First-principles data

At the HSE06 level, orthorhombic TiSi2O6 (space group C222, orthorhombic) shows a calculated minimum direct energy gap of 6.209 eV.